HfGeS in P4/nmm, (101)-oriented surface, terminated by S over Ge
functional: r2SCAN
work function: 4.80 eV

EuTl3 in Pm-3m, (111) surface, ending in EuTl3 over EuTl3
functional: r2SCAN
work function: 3.43 eV

CsNi2F6 in Fd-3m, (100) surface, ending in CsF2 (out of CsF4) over F
functional: r2SCAN
work function: 5.73 eV

Mg4PdAu3 in R-3m, (10-11)-oriented surface, terminated by half a plane of Au over Mg, Au, Mg and Pd
functional: r2SCAN
work function: 3.88 eV

Mn5Si in Cmmm, (110) surface, ending in Mn over Mn, Mn and Si
functional: r2SCAN
work function: 3.82 eV

TiRu4Al3 in I4/mmm, (101)-oriented surface, terminated by half a plane of Ru over Ti
functional: r2SCAN
work function: 4.07 eV

HP-LaPdSn, (11-21)-oriented surface, terminated by PdSn over La
functional: r2SCAN
work function: 3.87 eV

LaAgSb2 in P4/nmm, (001)-oriented surface, terminated by La over Sb
functional: r2SCAN+rVV10
work function: 2.60 eV

Ta14AuS2 in R-3, (01-12)-oriented surface, terminated by Ta over Ta
functional: r2SCAN
work function: 3.95 eV

Zr2Si2TeSe in P4mm, (001)-oriented surface, terminated by Se over Zr
functional: r2SCAN
work function: 4.84 eV

ordered Zr0.75Ti0.25Zn2 in R3m, (01-12)-oriented surface, terminated by 2 Zr over 2 Zn
functional: r2SCAN
work function: 3.59 eV

rock-salt ScSe in Fm-3m, (111)-oriented surface, terminated by half a plane of Se over Sc
functional: r2SCAN
work function: 4.47 eV

BaPdIn2 in Cmcm, (001)-oriented surface, terminated by In over BaPd
functional: r2SCAN
work function: 3.79 eV

YMnRuSi2 in I-4m2, (101)-oriented surface, terminated by Y over Ru
functional: r2SCAN
work function: 2.86 eV

PaPt5 in F-43m, (111)-oriented surface, terminated by Pa over Pt
functional: r2SCAN
work function: 3.80 eV

MnAu4 in I4/m, (101)-oriented surface, terminated by Au over Au and Mn
functional: r2SCAN
work function: 4.82 eV

Ta8Fe in I4/mmm, (110) surface, ending in 3 Ta over 3 Ta
functional: r2SCAN
work function: 4.96 eV

Lu2In in P63/mmc, (11-20) surface, ending in Lu2In over Lu2In
functional: r2SCAN
work function: 3.49 eV

LaY2Cu2Al7 in R-3m, (0001)-oriented surface, terminated by half a plane of Al over Y
functional: r2SCAN
work function: 3.17 eV

C15 YPt2, (110)-oriented surface, terminated by Pt over YPt
functional: r2SCAN
work function: 4.34 eV

Ca2MgIr4Ge3 in P-4m2, (101) surface, ending in MgIr over IrGe
functional: r2SCAN
work function: 4.16 eV

AuSnIrS3 in Cmcm, (001)-oriented surface, terminated by AuSnS over S
functional: r2SCAN
work function: 4.54 eV

ErOs2 in P6_3/mmc, (10-11)-oriented surface, terminated by half a plane of Os over ErOs
functional: r2SCAN
work function: 3.39 eV

Sc3C in R-3m, (10-11) surface, ending in Sc over Sc and C
functional: r2SCAN
work function: 3.10 eV

tetragonal Heusler Rh2FeSn, (101)-oriented surface, terminated by Rh over Fe
functional: r2SCAN
work function: 4.40 eV

CaNbO3 in R3c, (0001)-oriented surface, terminated by Ca over 3 O
functional: r2SCAN
work function: 2.83 eV

Tb3NiSi2 in Pnma, (101)-oriented surface, terminated by Tb over Tb and TbSi
functional: r2SCAN
work function: 2.97 eV

Y3Mg2Au3In in Amm2, (010)-oriented surface, terminated by half a plane of Mg over YAuIn
functional: r2SCAN
work function: 3.72 eV

Zr5Ga in Cmmm, (110) surface, ending in Zr over Zr and Zr
functional: r2SCAN
work function: 3.47 eV

Y4Rh3Zn in Pmmm, (011)-oriented surface, terminated by YRh over YRh and YRh
functional: r2SCAN
work function: 3.20 eV

L21 PrAu2In, (111)-oriented surface, terminated by In over Au
functional: r2SCAN
work function: 4.41 eV

ordered NiGe0.25Si0.75 in P2_1/m, (100)-oriented surface, terminated by half a plane of GeSi over 2 Si
functional: r2SCAN
work function: 4.76 eV